According to r²SCAN, KSbTe2 (R3m) has an elastic constant C13 of 17.53 GPa, an elastic constant C33 of 49.14 GPa, an elastic constant C44 of 16.09 GPa, a Poisson's ratio (Hill average) of 0.265, a longitudinal speed of sound in a polycrystal of 3.228 km/s and a transverse speed of sound in a polycrystal of 1.826 km/s.

At the r²SCAN level, BiO6Pb2Sc (R-3) (-0.75% strain applied along the [0001] axis) shows a computed smallest direct gap of 1.840 eV.